Calculated properties

RPBE gives O at an interstitial site (O_i) in TiSi2 [Cmcm, orthorhombic] (remark: not checked against measurements) a formation energy relative to that of O's most stable site (extreme Ti-rich limit, where a native defect costs no energy) of 1.10 eV, a formation energy relative to that of O's most stable site (extreme Si-rich limit, where a native defect costs no energy) of 1.00 eV and a formation energy relative to that of O's most stable site (chemical potentials midway between their two extremes) of 0.55 eV.

G0W0@ωB97X-D3(BJ)//ωB97X-D3(BJ) gives gaseous Co(NH2)(iPr-amd) (name: amido(N,N'-diisopropylacetamidinato)cobalt) (remark: not checked against measurements) a binding energy of occupied level 37 (counted from the highest, with levels of like energy grouped) of 15.2 eV, a binding energy of occupied level 38 (counted from the highest, with levels of like energy grouped) of 15.3 eV, a binding energy of occupied level 39 (counted from the highest, with levels of like energy grouped) of 16.1 eV, a binding energy of occupied level 40 (counted from the highest, with levels of like energy grouped) of 16.7 eV, a binding energy of occupied level 41 (counted from the highest, with levels of like energy grouped) of 17.3 eV and a binding energy of occupied level 42 (counted from the highest, with levels of like energy grouped) of 18.7 eV.

rev-vdW-DF2 gives the reaction Rh(CH2CHCH2)3(g) + 17/2 O3(g) → Rh(s) + 9 CO2(g) + 15/2 H2O(g) (remark: this method missed its lab check, putting depositions too far uphill) an electronic reaction energy of -65.59 eV, a reaction free energy with each gas at 1 bar (200 °C) of -69.79 eV, a reaction free energy with each gas at 1 bar (300 °C) of -70.75 eV and a reaction free energy with each gas at 1 bar (400 °C) of -71.69 eV.

r2SCAN meta-GGA predicts that interstitial H near the interface of SiO2 on the polar faces of Al0.25Ga0.75N (2.6 Å into the Al0.25Ga0.75N from interface 2, the N face, (000-1), of Al0.25Ga0.75N against SiO2, bonded to 1 N at charge +1, bonded to 3 Al at charge -1) (remark: one site in one model; one charge is only metastable; the H stays a proton, with its electrons on the stack's own atoms; the same calculation in HSE06 missed its lab check) has a transition level above valence band of Al0.25Ga0.75N (+1/0) of 3.16 eV.

DD-RSH-CAM predicts that Sb-site Si (Si_Sb) in Al8SbAs7 [F-43m, cubic] (an ordered alloy) (remark: a further charge may be stable; this method missed its lab check) has a highest stable charge of 0.00 e and a lowest stable charge of -1 e.

r²SCAN+rVV10 predicts that the reaction Si-O + CH3OH → Si-OCH3 + H-O of one molecule with one Si-O bond in amorphous SiO2 containing one OH for every six silicon atoms (simulated as Si36O75H6) (at one 1.64 Å bond picked as typical, with the attacked Si bonded to 4 O, and the leaving O to 2 Si at an angle of 132° to the bond) (remark: the glass is a bond-switching model) has a calculated gap of the cell at Γ (before the molecule comes) of 6.21 eV, a calculated gap of the cell at Γ (with the molecule beside it, before it reacts) of 4.66 eV and a calculated gap of the cell at Γ (in the product) of 5.37 eV.

ωB97X-D3(BJ) predicts that the gas-phase hydride-for-chloride exchange Cp2MoH2 + TiCl4 → Cp2MoHCl + TiHCl3 has an activation entropy at 298 K and 1 bar (from separated reactants, singlet path) of -173.9 J/(mol K) and a zero-point contribution to the activation enthalpy (from separated reactants, singlet path) of 3.2 kJ/mol.

PBEsol with a finer k-mesh on r²SCAN+rVV10 geometries gives the short-circuited TiN(111)/Pca2_1-ZrO2(001)/TiN(111) heterostructure with each electrode terminated by its Ti plane (8 cation planes thick, rock-salt TiN strained to fit the film, abrupt single-domain model, polarization counted from cubic fluorite, with 1 O added for each outermost cation at its top interface, at the top electrode) (remark: the same calculation in r2SCAN+rVV10 missed its lab check; includes any change in the interface's bonding) a change in the electron barrier on polarization switching (pointing away from the electrode minus toward it) of 0.11 eV.

HSE06 hybrid DFT predicts that Hf-site Pd (Pd_Hf) in m-HfO2 (charge +1, spin 1/2, about C1 symmetry, nucleus: Hf with 7 O at 2.04 to 2.32 Å, 2.32 Å from the atom with the most spin) has a net spin on the atom (in its Voronoi cell) of -0.010 electrons, a net p spin on the atom (in its PAW sphere) of -0.001 electrons and a net d spin on the atom (in its PAW sphere) of -0.009 electrons.

r²SCAN with semicore states gives a Zn atom (bonded to 4 O at 1.92 to 2.09 Å) in amorphous Ga-Zn mixed oxide with a molar Ga-to-Zn ratio of 1:2 (defect-free, quenched sample 5) (remark: such values missed their lab check; a learned potential made the glass) a quadrupole coupling C_Q of ⁶⁷Zn of 17.8 MHz.

scalar-relativistic CCSD(T) gives an isolated neutral Mn–Sr atom pair (lowest electronic state found, head-on collision, by centre-of-mass energy) (remark: not checked against measurements; less sure, as one determinant describes the pair poorly) a distance of closest approach (at 3 eV) of 2.188 Å.

r²SCAN+rVV10 predicts that a surface O atom (bonded to 2 Ti, and to Si of the adsorbate; 0.7 Å below the adsorbate-free surface's top heavy atom) beside intact adsorbed Si(nPr)Cl3 on OH-terminated anatase TiO2(001) (4.7 terminal OH nm⁻²) (coverage 0.78 per nm²) (remark: the real surface's full reconstruction is left out) has a shortest bond length O-Ti of 2.04 Å, a longest bond length O-Ti of 2.14 Å and a bond length O-Si (to the adsorbate) of 1.66 Å.

r²SCAN with a full core hole gives an O atom (neighbours Zn at 1.94 Å (which has 4 O), Zn at 1.99 Å (4 O), Zn at 2.06 Å (4 O), Zn at 2.07 Å (4 O); 3.94 Å from the defect) at an O vacancy (charge 0; the missing O was bonded to 4 Zn; nearest metals Zn at 1.2 Å, Zn at 1.5 Å, Zn at 2.6 Å, Zn at 3.0 Å and Zn at 3.0 Å) in amorphous In-Zn oxide (In:Zn = 1:3) (remark: such values missed their lab check; a learned potential made the glass; it may ionize in a larger cell; includes a lasting rearrangement of the glass) a shift of the onset of the O K-edge absorption (relative to the same atom without the defect) of -0.14 eV and a shift of the centroid of the O K-edge absorption (relative to the same atom without the defect) of -0.11 eV.

DFT (PBEsol) gives an ordered alloy with Re substituting for 1 of 16 Ru atoms in Ru [P6_3/mmc, hexagonal] (neutral Ru15Re cell of symmetry P-6m2, in tension along [0001], other stresses relaxed) (remark: not checked against measurements; earlier instabilities weren't tested; the pure host has one before its peak; too small to tell from the k-mesh's error) a change in the ideal tensile strength from the pure host's of 1.4 %.

binary-encounter-Bethe (BEB) theory on Hartree-Fock orbitals with an ωB97M-V threshold predicts that gaseous Si(GeH3)(NMe2)3 (name: tris(dimethylamino)(germyl)silane) (remark: not checked against measurements) has a total electron-impact ionization cross section at 8 eV of 0.0380 Å², a total electron-impact ionization cross section at 10 eV of 0.531 Å², a total electron-impact ionization cross section at 12 eV of 1.54 Å², a total electron-impact ionization cross section at 15 eV of 4.19 Å², a total electron-impact ionization cross section at 20 eV of 10.6 Å² and a total electron-impact ionization cross section at 30 eV of 20.4 Å².

r²SCAN molecular dynamics predicts that the recoil ejection of Al from the surface of clean (10-10) surface of AlN (kick 25° from the outward normal at a random open azimuth to the Al atom, which has 3 Al-N bonds to the surface and lies 0.21 Å below the highest atom, 0.93 nm² cell at 0 K) (remark: not checked against measurements) has an outward kinetic energy left to the Al once it has escaped (estimated after a recoil of 15.51 eV) of 0.36 eV, an outward kinetic energy left to the Al once it has escaped (estimated after a recoil of 16.37 eV) of 1.04 eV and an outward kinetic energy left to the Al once it has escaped (estimated after a recoil of 18.45 eV) of 2.78 eV.

DD-PBE0 on HSE06 geometries predicts that Mg-site Ge (Ge_Mg) in periclase (MgO) (charge +1, spin 1/2, about Oh symmetry) (remark: this charge is never the stable one) has a net spin on all the Ge atoms of 0.36 electrons, a net spin on all the Mg atoms of 0.04 electrons and a net spin on all the O atoms of 0.60 electrons.

LAK on r²SCAN geometries predicts that an O atom (bonded to 1 Ga and 3 Zn at 1.87 to 2.13 Å) in a-InGaZnO (In:Ga:Zn = 2:1:3) (defect-free, quenched sample 5) (remark: such values missed their lab check; a learned potential made the glass) has a quadrupole coupling C_Q of ¹⁷O of -3.00 MHz.

rev-vdW-DF2 gives the reaction Ni(CH3C(O)CHC(CH2)O)(acac)* → Ni(acac)* + CH3C(O)CHC(CH2)O* on Al-terminated Ni2Al3(10-11) (acac: acetylacetonate) (remark: this method puts whole depositions too far uphill) a reaction energy (each species adsorbed separately) of -2.04 eV.

r2SCAN meta-GGA predicts that Cl at a vacancy trap on the Pt sublattice of PtAl2 [Fm-3m, cubic] (remark: not checked against measurements; the lowest interstitial has a host atom off its site, which may take a high barrier to reach; in the undisturbed crystal it would dissolve less, bind to vacancies much more strongly and perhaps move faster) has a log10 of the vacancies per host atom needed to trap half of the Cl (100 °C) of -29.8, a log10 of the vacancies per host atom needed to trap half of the Cl (400 °C) of -16.6 and a log10 of the vacancies per host atom needed to trap half of the Cl (800 °C) of -10.5.

HSE06-D3(BJ)//r²SCAN+rVV10 gives the etch step PF3(g) → F (on 1 Ni) + PF2 (on 1 O), which forms POF2, where the POF2 is held as an anion (PF3 breaking its P-F bond) on bare NiO(100) (1.38 nm² cell) (remark: not checked against measurements; no Hubbard U) an activation barrier (from an intermediate) of 1.04 eV, a transition-state energy (relative to the separated reactants) of 0.20 eV, a reverse barrier (from an intermediate) of 0.56 eV and an overall barrier (largest rise from any state to a later one) of 1.04 eV.

binary-encounter-Bethe (BEB) theory on G0W0 levels//ωB97X-D3(BJ) gives gaseous ZrI2 (name: zirconium diiodide) (remark: not checked against measurements) a total electron-impact ionization cross section at 8 eV of 0.0759 Å², a total electron-impact ionization cross section at 10 eV of 0.612 Å², a total electron-impact ionization cross section at 12 eV of 2.95 Å², a total electron-impact ionization cross section at 15 eV of 6.56 Å², a total electron-impact ionization cross section at 20 eV of 10.7 Å² and a total electron-impact ionization cross section at 30 eV of 15.1 Å².

HSE06 hybrid DFT gives Rh on In's site in bixbyite In2O3 [Ia-3] (charge +1, spin 1/2, on the In site with 6 O at a mean 2.18 Å, about Ci symmetry, nucleus: O with 1 Rh at 1.99 Å and 3 In at 2.22 to 2.29 Å, 1.99 Å from the atom with the most spin, mean of 2 alike) a principal ¹⁷O hyperfine value (smallest in size) of 4.98 MHz, a principal ¹⁷O hyperfine value (middle in size) of 7.42 MHz, a principal ¹⁷O hyperfine value (largest in size) of -27.9 MHz and a core-polarization part of the isotropic ¹⁷O hyperfine coupling of 7.91 MHz.

PBEsol ΔSCF on r²SCAN+rVV10 geometries gives a C atom (in C3H7O; bonded to H, O and 2 C) of reacted iPrOH (split into C3H7O (on Zn) and H (on O)) on (0001)-oriented wurtzite-phase ZnO, surface-hydroxylated to 5.6 bridging OH groups/nm² (coverage 0.92 per nm²) (remark: the slab has an unscreened polarization field; the slab's own field lowers the top's lines by roughly 0.2 eV against the substrate's; other products may be lower) a core-level C 1s binding energy (from the vacuum level of the adsorbate-free surface, calibrated to one measured line) of 289.63 eV.